Computed values

compound, system, theory, remark, "O K-edge absorption centroid shift relative to the same atom without the defect, averaged over the 3 sites coordinated by 1 In and 1 Ga [eV]", "O K-edge absorption centroid shift relative to the same atom without the defect, averaged over the 3 sites coordinated by 1 In and 2 Zn [eV]"
a-InGaZnO₄ at a low density of 5.24 g/cm³, hydroxyl's O at interstitial H (charge +1), r2SCAN with a full core hole, such values missed their lab check; a learned potential made the glass; some sites aren't minima in HSE06; some sites include a lasting rearrangement of the glass, 1.01, 0.68